PBE run on hexagonal-diamond germanium, -2.25% [11-20] uniaxial strain, lateral dimensions fixed finished: energy relative to the unstrained structure = 5.158 meV atom⁻¹, uniaxial normal stress (compression negative) = -3.107 GPa
rev-vdW-DF2 run on PHF2 (P212121, orthorhombic), (001) biaxial strain, ε = +1% finished: energy relative to the unstrained structure = 0.166 meV atom⁻¹, mean in-plane stress σ∥ (positive = tensile) = 0.234 GPa